W (Im-3m, #229), under a constant hydrostatic tension of 2 GPa, in tension along [111], other stresses relaxed, stress and strain counted from the hydrostatic state; r²SCAN; true tensile stress (at 30% tensile strain): 40.1 GPa
TaC (Fm-3m), in tension along [100], other stresses relaxed; RPBE; true tensile stress (at 1% tensile strain): 6.55 GPa; true tensile stress (at 2.5% tensile strain): 14.6 GPa; true tensile stress (at 5% tensile strain): 24.7 GPa